ordered Mg0.25Cd0.75Te [Amm2, no. 38], Cd-on-Mg antisite (CdMg), growth conditions giving the lowest defect formation energy | r²SCAN+rVV10 with HSE06 band edges | formation energy with Fermi level in mid gap -0.01 eV
BaBiBS4 [C2/m, no. 12], N dopant on a S site (NS), 8j site at (0.14, 0.25, 0.57), most favorable growth conditions for the defect | r²SCAN with HSE06 band edges (remark: further charges may be stable) | formation energy with Fermi level in mid gap 2.68 eV
ZnAl2GeN4 [I-42m, no. 121], Si dopant on an Al site (SiAl), equilibrated with the crystal's decomposition phases | r²SCAN with HSE06 band edges | formation energy with Fermi level in mid gap 0.28 eV
CaMg3(CO3)4 [R32], Mn on Mg's site, in the growth that favours it most | r²SCAN with HSE06 band edges | formation energy with Fermi level in mid gap 0.02 eV
Rh2O3(II)-type Al2O3, N dopant on an O site (NO), Wyckoff 8d, x = 0.15, y = 0.39, z = 0.4, optimal growth conditions for forming this defect | r²SCAN with HSE06 band edges | formation energy with Fermi level in mid gap 2.43 eV
high-temperature monoclinic BiPO4, N dopant on an O site (NO), 2e position (0.76, 0.25, 0.32), grown under conditions most conducive to this defect | r²SCAN with HSE06 band edges | formation energy with Fermi level in mid gap 1.65 eV
CaAl2Si2-type BaMg2As2 [P-3m1], Dy on Ba's site, in the growth that favours it most | r²SCAN+rVV10 with HSE06 band edges | formation energy with Fermi level in mid gap 0.38 eV
C20H10BF2N3S4 [P-1, no. 2], S vacancy defect (VS), 2i, frac. coords. 0.32 0.04 0.89, atomic μ fixed by the host's decomposition phases | r²SCAN+rVV10 with HSE06 band edges (remark: further charges may be stable) | formation energy with Fermi level in mid gap 3.50 eV
Al11O15N [P1, no. 1], O vacancy defect (VO), 1a site, fractional coordinates 0.5, 1.0, 0.25, growth limit where the defect forms most readily | r²SCAN with HSE06 band edges (remark: further charges may be stable) | formation energy with Fermi level in mid gap 1.40 eV
AcCl3 [P63/m, no. 176], interstitial H (H_i), growth conditions giving the lowest defect formation energy | r²SCAN+rVV10 with HSE06 band edges | formation energy with Fermi level in mid gap 2.17 eV
anti-Ruddlesden-Popper Ca4Sb2O [I4/mmm], Sb vacancy, in the growth that favours it most | r²SCAN+rVV10 with HSE06 band edges (remark: further charges may be stable) | formation energy with Fermi level in mid gap 0.43 eV
ordered W0.5Mo0.5Se2 [Cmm2, no. 35], Se-on-Mo antisite (SeMo), growth conditions giving the lowest defect formation energy | r²SCAN+rVV10 with HSE06 band edges (remark: further charges may be stable) | formation energy with Fermi level in mid gap 2.61 eV
sillimanite (Al2SiO5), interstitial Al (Al_i), growth conditions giving the lowest defect formation energy | r²SCAN with HSE06 band edges (remark: further charges may be stable) | formation energy with Fermi level in mid gap 3.68 eV
petedunnite (CaZnSi2O6) [C2/c], Li on Zn's site, in the growth that favours it most | r²SCAN with HSE06 band edges (remark: further charges may be stable) | formation energy with Fermi level in mid gap 0.10 eV
scheelite-type BaWO4 [I41/a], F on O's site, in the growth that favours it most | r²SCAN with HSE06 band edges | formation energy with Fermi level in mid gap 0.61 eV
Tl3Cu3Ta2S8 [C2, no. 5], Eu dopant on a Cu site (EuCu), Wyckoff 4c, x = 0.13, y = 0.25, z = 0.68, in the chemical potential limit that most favors the defect | r²SCAN+rVV10 with HSE06 band edges | formation energy with Fermi level in mid gap 1.85 eV